Calculated properties

TiN [#225], biaxial tension, ε$_{xx}$ = ε$_{yy}$, σ$_{zz}$ = 0, z ⊥ (111)
functional: DFT (r2SCAN)
remark: past the first instability in r2SCAN
smallest elastic wave modulus when biaxially strained by 10%: 70.1 GPa
smallest elastic wave modulus when biaxially strained by 16%: -4.6 GPa

alpha-cristobalite SiO$_{2}$ (101) surface, single silanol coverage 4.9 /nm², reaction O-SiMe2(NMe2)* + NH2 → O-SiMe2(NMeCH2)* + NH3 (hydrogen abstraction by a radical; following O-H* + SiMe2(NMe2)2 → O-SiMe2(NMe2)* + HNMe2; the grafted Si is bonded to one O of the surface), 1.63 nm² surface cell
functional: transition-state theory on r2SCAN+rVV10
remark: not checked against measurements; depends on whether the radical takes a hydrogen bond
log rate (base 10, s⁻¹ per free site) with the gas at 1 Torr as the initial state, at 100 °C: 3.9
log rate (base 10, s⁻¹ per free site) with the gas at 1 Torr as the initial state, at 200 °C: 3.8
log rate (base 10, s⁻¹ per free site) with the gas at 1 Torr as the initial state, at 300 °C: 3.7
log rate (base 10, s⁻¹ per free site) with the gas at 1 Torr as the initial state, at 400 °C: 3.7

gaseous hfac, name: the neutral radical of the hexafluoroacetylacetonato ligand
functional: ωB97M-V//ωB97X-D3(BJ)
remark: the ion is at best metastable
energy of the rearranged cation relative to the cation at the neutral geometry: -1.34 eV

SiHCl adsorbed on Si-terminated TaSi2(10-12)
functional: rev-vdW-DF2
net charge of the adsorbed species by Bader analysis: -0.45 e
adsorbate-induced work function change, one adsorbate per 1.53 nm²: 0.09 eV
ω$_{max}$ of the adsorbate (harmonic): 1503 cm-1

isolated system of one neutral arsenic atom and one neutral hafnium atom, lowest-energy state found, zero impact parameter, as a function of c.m. collision energy
functional: scalar-relativistic Hartree-Fock
remark: not checked against measurements
distance of closest approach at 300 eV: 0.897 angstrom
distance of closest approach at 1000 eV: 0.666 angstrom
distance of closest approach at 3000 eV: 0.490 angstrom

Ge(100)-(2×1) with one H on each dimer atom and adsorbed O$_{3}$, coverage 0.78 × 10¹⁴ cm⁻², molecular state
functional: HSE06-D3//r2SCAN+rVV10
remark: not checked against measurements; at best metastable, as a reacted form is lower in r2SCAN+rVV10; a bond of the surface opens
adsorption energy E$_{ads}$ (negative = exothermic): -2.08 eV

pristine RuAl (110) facet, surface Ru atom (bonded to 6 Al and 4 Ru, and to C of the adsorbate; 0.1 Å above the adsorbate-free surface's top heavy atom; one of 2 alike) beside reacted Mo(CO)6 (split into C5MoO5 (on Al and Ru) and CO (on Al and Ru)), surface concentration Γ = 1.00 nm⁻²
functional: PBEsol ΔSCF on r2SCAN+rVV10 geometries
remark: its lab check passed, but had no case like this; other products may be lower
Ru 3d5/2 BE shift from the substrate signal: 0.03 eV

diamond cubic Si, point defect $\mathrm{Pd_{Si}}$, charge +1, spin 1/2, about C3v symmetry, nucleus: Si with 4 Si at 2.34 to 2.37 Å, 6.1 Å from the atom with the most spin, mean of 3 alike
functional: PBEsol on HSE06 geometries
remark: the isotropic part lacks core polarization
isotropic HFCC of ²⁹Si: -17.4 MHz
²⁹Si anisotropic hyperfine parameter b (with A∥ = a + 2b): -4.18 MHz

surface formed by adsorbing HF on bare rutile TiO$_{2}$(110) at an areal density of 1.7 nm⁻², removal of one surface atom as H2O(g), 1.15 nm² surface cell
functional: r2SCAN+rVV10
remark: not checked against measurements; a rebuilt layer, which a real surface needn't reach; an upper bound; sensitive to the slab's thickness
E$_{rem}$, lowest value among the sites found, any ligands sourced from the surface: 1.33 eV

second transition state in the aqueous cleavage of the Si-O bond of Si(OH)3-OSiH3 (a cluster model of SiO2) by NH2OH (by its O), 3 further explicit waters, etchant at 1 mol/L, associative path; at this point: H transfer
functional: ωB97M-V/SMD//B3LYP-D4
Si-O WBO (bond to leaving group): 0.42
intrinsic atomic orbital partial charge on the central silicon atom: 1.87 e
IAO charge on the leaving O: -0.89 e

InP(110) (initially clean) + 4.1 HCl(ads) per nm², 1.47 nm² surface cell
functional: r2SCAN+rVV10
remark: from a provisional projection
average ICOHP of the Cl-In bonds for added Cl coordinated to 1 In: -5.43 eV
mean ICOBI per Cl–In bond, added Cl with 1 In neighbors: 0.81

rutile SnO$_{2}$, vanadium-for-Sn substitution, q = +1, defect density 1×10²⁰ cm⁻³, without phonon-carrier scattering
functional: HSE06 (partly with r2SCAN force constants) + T-matrix and Boltzmann transport
remark: the same calculation in r2SCAN missed its lab check on dopants that give free carriers; the change in the bonds probably reaches beyond the atoms calculated; rough, as an atom is too loosely held to be harmonic
⟨τ$_{ph}$-def⁻¹⟩ at 1.5 THz (mass difference only): 0.24 ns⁻¹
⟨τ$_{ph}$-def⁻¹⟩ at 2 THz (mass difference only): 0.80 ns⁻¹
⟨τ$_{ph}$-def⁻¹⟩ at 3 THz (mass difference only): 4.9 ns⁻¹
⟨τ$_{ph}$-def⁻¹⟩ at 4 THz (mass difference only): 22 ns⁻¹
⟨τ$_{ph}$-def⁻¹⟩ at 6 THz (mass difference only): 46 ns⁻¹
⟨τ$_{ph}$-def⁻¹⟩ at 8 THz (mass difference only): 32 ns⁻¹

Al$_{3}$Ir [#194]
functional: DFT (r2SCAN)
remark: not checked against measurements; the lattice has imaginary phonons at 295 K in one or more functionals
S$_{F}$,open/S$_{F}$,total: 53 %
relative Fermi surface area of closed hole-like pockets: 47 %

Al(Me-amd)(CH3)2 adsorbed on Ru(0001), Me-amd: N,N'-dimethylacetamidinate
functional: RPBE//rev-vdW-DF2
remark: the same calculation in rev-vdW-DF2 missed its lab check; a bond is so stretched that an adsorbate may be little more than its pieces; some starts fell apart, so it may be short-lived
E$_{ads}$ (negative if bound): -0.01 eV
formation energy w.r.t. Al(s) + CH$_{4}$(g) + NH$_{3}$(g) + H$_{2}$(g): 5.63 eV

surface dissociation step CH(ad) → C(ad) + H(ad) on CoSi$_{2}$(110), Co/Si termination
functional: optB88-vdW//rev-vdW-DF2
remark: not checked against measurements
ΔE$_{rxn}$ (species adsorbed separately): 0.91 eV

gas-phase dissociation ScCl3(SMe2) → ScCl3 + Me2S
functional: PBE0-D3(BJ)//ωB97X-D3(BJ)
remark: not checked against measurements
D_0: 1.38 eV

amorphous Ga-Zn oxide (Ga:Zn = 1:1), O atom (bonded to 2 Ga and 1 Zn; to 2 Ga and 2 Zn without the defect; 2.59 Å from the defect) at an O vacancy holding two H (charge 0; as two H on metals; the missing O was bonded to 2 Ga and 1 Zn; nearest metals Ga at 1.8 Å, Zn at 1.9 Å, Ga at 2.2 Å, Zn at 3.2 Å and Ga at 3.2 Å)
functional: HSE06 on r2SCAN geometries
remark: such values missed their lab check; a learned potential made the glass
¹⁷O NMR quadrupolar coupling parameter C_Q: 4.72 MHz

(0001)-oriented wurtzite AlN between short-circuited nitrogen-terminated NbN(111) electrodes, d = 8 cation planes, B1-phase NbN strained to be commensurate with the film, one domain, abrupt junctions, P pointing toward higher plane numbers
functional: r2SCAN+rVV10
remark: not checked against measurements; an electrode reconstructed
DOS at the Fermi level in cation layer 7: 0.00037 per eV per cation
DOS at the Fermi level in cation layer 8: 0.0027 per eV per cation

low-density amorphous InGaZnO$_{4}$ (5.53 g/cm³), O atom (bonded to 1 Ga and 2 Zn; 2.66 Å from the defect) at interstitial H (charge -1; as H on metal; nearest metals Zn at 1.6 Å, Zn at 1.7 Å, In at 3.2 Å, In at 3.4 Å and Zn at 3.4 Å)
functional: DFT (r2SCAN)
remark: such values missed their lab check; a learned potential made the glass; usually not the lowest form at this charge
¹⁷O NMR quadrupolar coupling parameter C_Q: 6.19 MHz
quadrupolar asymmetry parameter η$_{Q}$: 0.31

the reaction Ti(N(CH3)2)4(g) + 2 SiH2I2(g) → TiSi2(s) + 4 CH3NCH2(g) + 2 H2(g) + 4 HI(g)
functional: ωB97M(2) with measured sublimation enthalpies and rev-vdW-DF2's formation energy of the solid
remark: the same calculation in ωB97M-V missed its lab check
298 K reaction enthalpy: 6.33 eV

reaction Mo((CH3)3CN)* + O* → Mo(CH3C(CH2)(CH3)N)* + OH* on Mo(110)
functional: harmonic transition-state theory on optB88-vdW//rev-vdW-DF2
remark: the same calculation in rev-vdW-DF2 missed its lab check on barriers; the barrier may be far too high, as the path may not begin at the reactant's lowest pose
log10 of the reverse rate constant in s⁻¹ at 300 °C, per site at unit coverages: 5.3

monoclinic ZrO2 [P21/c], interstitial O next to interstitial O, charge +1, spin 1/2, about C1 symmetry, nucleus: O with 3 Zr at 2.07 to 2.15 Å and 1 O at 2.24 Å, 2.24 Å from the atom with the most spin
functional: r2SCAN on HSE06 geometries
remark: in a test radical the isotropic part was over 25% off the all-electron value
Fermi contact hyperfine coupling a$_{iso}$ of ¹⁷O: -33.8 MHz
b(¹⁷O) in A∥ = a + 2b: -28.0 MHz

amorphous Si3N4 with 4.3 NH2 and 4.3 NH per nm², carrying the product of Ru(chd)(CO)3 → Ru(chd)(CO)2* + CO, reaction Ru(chd)(CO)2* + H2 → RuH(CO)2(chd·H)* (and then RuC8H10O2 leaves to the gas), 1.16 nm² supercell
functional: rev-vdW-DF2//r2SCAN+rVV10
remark: not checked against measurements; its edge-sharing tetrahedra may be unusually reactive; one patch of a glass that a learned potential made; the slab has a lower form
reaction barrier from the adsorbed state: 0.86 eV
transition-state energy referenced to the reactants at infinite separation: 0.68 eV
reaction energy from the separated reactants to the adsorbed products: 0.03 eV
reaction energy between isolated reactants and isolated products: 0.67 eV
desorption energy of the gaseous by-product: 0.64 eV

OH-terminated amorphous Al$_{2}$O$_{3}$ (7.2 OH nm⁻²), reaction O-H* + MoO2Cl2 → O-MoO2Cl* + HCl at a full inhibitor layer of 1,3-diisopropylimidazol-2-ylidene (bound by IiPr → IiPr*; 0.9 per nm²), 1.11 nm² supercell
functional: r2SCAN+rVV10
remark: not checked against measurements; one patch of a glass that a learned potential made; the slab has a lower form
transition-state energy referenced to the reactants at infinite separation: -1.02 eV
reaction barrier from the adsorbed state: 0.74 eV
reaction energy from the separated reactants to the adsorbed products: -1.73 eV
reaction energy between isolated reactants and isolated products: -1.01 eV